Computed values

formula; space group; theory; m_e* [mₑ]
O4 Si1 Ti1; Cmmm, orthorhombic; SCAN; 0.90